Computed values

At the DFT (r2SCAN) level, Sn at a Σ = 11 (332)[1-10] symmetric tilt GB in body-centred cubic Mo (solute on the Mo site 3.8 Å away from the interface plane, boundary area of 0.93 nm² per solute atom) (remark: this method missed its lab check) shows a segregation energy relative to a substitutional site in bulk Mo (negative = favorable segregation) of -0.27 eV.